- (100)-oriented Si$_{0.5}$Ge$_{0.5}$ (2×1 reconstruction, starting termination of one H per dimer atom, subsequent HF uptake of 0.8 nm⁻²), recoil ejection of SiHF from the surface, single trajectory, recoil energy 7.019 eV, whole SiHF group kicked along the outward surface normal, 2 Si–Si bonds to the surface, group's Si atom 1.47 Å below the topmost atom, 1.22 nm² cell, 0 K: r2SCAN molecular dynamics magnetic moment within the SiHF's atomic spheres (at 10.3 fs) 0.00 μB, magnetic moment within the SiHF's atomic spheres (at 20.8 fs) 0.00 μB, magnetic moment within the SiHF's atomic spheres (at 34.3 fs) 0.00 μB, magnetic moment within the SiHF's atomic spheres (at 52.3 fs) 0.00 μB, magnetic moment within the SiHF's atomic spheres (at 79.3 fs) 0.06 μB, magnetic moment within the SiHF's atomic spheres (at 115.3 fs) 0.00 μB